First-principles data

- Al₂Zn₄Y₃ in C2/m, #12: r2SCAN a-axis length 10.53 angstrom, length of lattice vector b 4.436 angstrom, lattice parameter c 8.478 angstrom, crystallographic density Dx 5.265 g/cm3, average nearest-neighbor distance 2.721 angstrom, angle between the a and c axes of the conventional cell 112.0 deg
- Al₄Co₃Pt in Im3̄m, #229: HSE06 (remark: doubtful) E_form -0.73 eV per atom